tetragonal BaZnIn6 in P4/mmm, no. 123, neutral missing Ba atom (VBa), 32-site supercell by r²SCAN => DOS within ~0.4 eV of EF 0.303 states/eV per atom
hexagonal HfRh3Ge2 in P6_3/mmc, no. 194, Ta dopant on a Hf site (TaHf), sublattice concentration 1/6 by r2SCAN+SOC => DOS within ~0.4 eV of EF 0.323 states/eV per atom
trigonal Ta2Nb2CN3 in P-3m1, no. 164, O dopant on a N site (ON) (next to 6 Ta), 8.33% O substitution by r2SCAN+SOC => DOS within ~0.4 eV of EF 0.326 states/eV per atom
orthorhombic LaGe5 in Immm, no. 71, neutral missing La atom (VLa), 24-site supercell by HSE => DOS within ~0.4 eV of EF 0.370 states/eV per atom